DFT results

compound	space group	observed	method	result
manganese disulfide	#186	MnS2 (hauerite, Pa-3): refractive index = 2.69 (at 671 nm); MnS2 (hauerite, pyrite type, Pa-3): electronic permittivity = 6.139 (infrared spectrum)	r2SCAN+rVV10 shifted to the HSE06 gap	refractive index at long wavelengths 3.77; electronic permittivity 14.2; refractive index at 589 nm 4.09; birefringence at long wavelengths 0.967; birefringence at 589 nm 0.552; onset of direct absorption at 1 per μm 1.14 eV
double perovskite WMgGdNaO6	-	-	r2SCAN shifted to the HSE06 gap	refractive index at long wavelengths 2.04; electronic permittivity 4.15; refractive index at 589 nm 2.09; birefringence at long wavelengths 0.050; birefringence at 589 nm 0.058; Abbe number 30
NiCuSrF6	#5	-	r2SCAN+U shifted to the HSE06 gap	refractive index at long wavelengths 1.45; electronic permittivity 2.09; refractive index at 589 nm 1.45; birefringence at long wavelengths 0.033; birefringence at 589 nm 0.036; Abbe number 93
MoNa2F8	#1	-	r2SCAN shifted to the HSE06 gap	refractive index at long wavelengths 1.60; electronic permittivity 2.57; refractive index at 589 nm 1.63; birefringence at long wavelengths 0.019; birefringence at 589 nm 0.019; Abbe number 36
K2Ga2O9P2	#2	-	r2SCAN shifted to the HSE06 gap	refractive index at long wavelengths 1.56; electronic permittivity 2.44; refractive index at 589 nm 1.57; birefringence at long wavelengths 0.017; birefringence at 589 nm 0.018; Abbe number 69
C12H18F4O6	#18	-	r2SCAN+rVV10 shifted to the HSE06 gap	refractive index at long wavelengths 1.52; electronic permittivity 2.31; refractive index at 589 nm 1.53; birefringence at long wavelengths 0.020; birefringence at 589 nm 0.021; Abbe number 74
VSn2F8	#12	-	r2SCAN+U+rVV10 shifted to the HSE06 gap	refractive index at long wavelengths 1.78; electronic permittivity 3.15; refractive index at 589 nm 1.82; birefringence at long wavelengths 0.059; birefringence at 589 nm 0.066; Abbe number 20
Na2MnRh2Se6	C2/m	-	r2SCAN shifted to the HSE06 gap	refractive index at long wavelengths 3.67; electronic permittivity 13.4; refractive index at 589 nm 3.59; birefringence at long wavelengths 0.970; birefringence at 589 nm 1.072; onset of direct absorption at 1 per μm 0.85 eV
C20H17N3O3	#1	-	r2SCAN+rVV10 shifted to the HSE06 gap	refractive index at long wavelengths 1.80; electronic permittivity 3.22; refractive index at 589 nm 1.85; birefringence at long wavelengths 0.236; birefringence at 589 nm 0.283; Abbe number 20
ordered Rb0.5Na0.5CaCl3	#146	-	r2SCAN+rVV10 shifted to the HSE06 gap	refractive index at long wavelengths 1.62; electronic permittivity 2.64; refractive index at 589 nm 1.64; birefringence at long wavelengths 0.006; birefringence at 589 nm 0.006; Abbe number 46
Ga9RbCs2	#119	-	r2SCAN shifted to the HSE06 gap	refractive index at long wavelengths 5.02; electronic permittivity 25.2; refractive index at 589 nm 4.67; birefringence at long wavelengths 0.750; birefringence at 589 nm 1.348; onset of direct absorption at 1 per μm 0.76 eV
Rb4Cl3F	Cmmm	-	r2SCAN+rVV10 shifted to the HSE06 gap	refractive index at long wavelengths 1.53; electronic permittivity 2.34; refractive index at 589 nm 1.54; birefringence at long wavelengths 0.004; birefringence at 589 nm 0.004; Abbe number 54